Crystal	Space group	Theory	Result
MnIrZn2	Fm-3m	r2SCAN	imaginary part of the interband dielectric function at 3 eV 14; imaginary part of the interband dielectric function at 5 eV 6.4
Ni2RuIr	#8	r2SCAN	imaginary part of the interband dielectric function at 0.5 eV 132; imaginary part of the interband dielectric function at 0.75 eV 116; imaginary part of the interband dielectric function at 1 eV 89; imaginary part of the interband dielectric function at 1.25 eV 79; imaginary part of the interband dielectric function at 1.5 eV 67; imaginary part of the interband dielectric function at 2 eV 37
AgIn7	Fm-3m	r2SCAN	imaginary part of the interband dielectric function at 3 eV 4.3; imaginary part of the interband dielectric function at 5 eV 1.3
ScHf2Sn	#63	r2SCAN	imaginary part of the interband dielectric function at 3 eV 12; imaginary part of the interband dielectric function at 5 eV 8.5